We ran isotropic Eliashberg theory in PBEsol, with spin-orbit coupling on Bi2La in C2/m and found that its isotropic Eliashberg Tc with SOC is 0.1 K.
When NiO9Ti3Zn2 in P-3 is calculated with HSE06, the calculated band-gap energy is 4.28 eV.
When KMoO3 in Pm-3m is calculated with G0W0 from r²SCAN, the band narrowing at EF from r2SCAN to G0W0 is 5 %, the width of the occupied bands in r²SCAN-based single-shot GW is 1.33 eV and the G_0W_0(r²SCAN) QP spectral weight Z at the Fermi energy is 0.64.
When AsMn2 in P4/nmm is calculated with r2SCAN (remark: the magnetic order is undecided), the largest atom-resolved magnetic moment is 3.99 μ_B, the spontaneous magnetization is 0.00 T, the absolute spin polarisation at the Fermi level is 0.00 % and the energy of the lowest non-ferromagnetic order relative to the ferromagnetic state is -121 meV per magnetic atom. In the lab, it shows an ordered moment of 3.7 μB (for Mn, site I, neutron diffraction).